DFT results

crystal, system, theory, remark, √⟨r²⟩ of the orbital emptied upon vertical ionization [Å]
gaseous Ga(GeH3)Cl2, name: dichloro(germyl)gallium, ωB97M-V//ωB97X-D3(BJ), -, 2.3
gaseous MoO2Cl(NEtMe), name: chloro(ethylmethylamido)dioxomolybdenum, ωB97M-V//ωB97X-D3(BJ), -, 1.9
gaseous Si(SiMe3)Cl3, name: trichloro(trimethylsilyl)silane, ωB97M-V//ωB97X-D3(BJ), -, 2.3
gaseous SiMe2(OSiH3), name: dimethyl(siloxo)silicon, ωB97M-V//ωB97X-D3(BJ), -, 1.7
gaseous In(vinyl), name: vinylindium, ωB97M-V//ωB97X-D3(BJ), -, 2.0
gaseous SiMe2(OtBu), name: (tert-butoxo)dimethylsilicon, ωB97M-V//ωB97X-D3(BJ), -, 1.8
gaseous SiF2(NMe2), name: (dimethylamido)difluorosilicon, ωB97M-V//ωB97X-D3(BJ), -, 1.8
gaseous Al(CF3)2, name: bis(trifluoromethyl)aluminium, ωB97M-V//ωB97X-D3(BJ), -, 1.8
gaseous ZnH(SiMe3), name: hydrido(trimethylsilyl)zinc, ωB97M-V//ωB97X-D3(BJ), -, 2.2
gaseous RuCl(CO)4, name: tetracarbonylchlororuthenium, ωB97M-V//ωB97X-D3(BJ), -, 1.8
gaseous Ir(PF3)3, name: tris(trifluorophosphine)iridium, ωB97M-V//ωB97X-D3(BJ), -, 1.9
gaseous InMe(vinyl), name: methyl(vinyl)indium, ωB97M-V//ωB97X-D3(BJ), -, 2.0
gaseous BMe(AsH3), name: (arsine)(methyl)boron, ωB97M-V//ωB97X-D3(BJ), a ground state's spin is unsure, 1.9
gaseous SiMe2(OiPr), name: isopropoxodimethylsilicon, ωB97M-V//ωB97X-D3(BJ), -, 1.8
gaseous AlEt2, name: diethylaluminium, ωB97M-V//ωB97X-D3(BJ), -, 1.9
gaseous RuF(CO)4, name: tetracarbonylfluororuthenium, ωB97M-V//ωB97X-D3(BJ), -, 1.7